TM run on Zn2AlNO2 (space group Cmc21), (100) surface, 9.5 Å film (remark: doubtful: it includes the strain energy of another functional's geometry) finished: surface energy per unit area = 1.0 J/m^2
GGA-PBEsol run on RuPd2NiGe2 (space group P42/nmc), (001) surface, 12.7 Å film finished: surface energy per unit area = 1.4 J/m^2
HISS run on rhombohedral Ir3Sn4(10-11) surface (space group R-3m, No. 166), 10.7 Å film (remark: doubtful: it includes the strain energy of another functional's geometry) finished: surface energy per unit area = 1.2 J/m^2
GGA-PBEsol run on ZrAuIn (space group P63mc), (11-20) surface, 11.4 Å film finished: surface energy per unit area = 1.7 J/m^2
r²SCAN run on tetragonal Rb2CuAuCl6(1 0 0) surface (space group I4/mmm, No. 139), 14.0 Å film finished: surface energy per unit area = 0.2 J/m^2
r²SCAN+rVV10 run on monoclinic TlPO3(0 0 1) surface (space group P2_1/c, No. 14), 12.1 Å film (remark: doubtful: it includes the strain energy of another functional's geometry) finished: surface energy per unit area = 0.3 J/m^2
PET-OMat-S (machine-learned potential) run on HfTa3C2As2 (space group P3m1), (11-20) surface, 5.0 Å film finished: surface energy per unit area = 2.1 J/m^2
MACE-MPA-0 (machine-learned potential) run on InGa3N2Sb2 (space group Cm), (010) surface, 7.6 Å film finished: surface energy per unit area = 0.3 J/m^2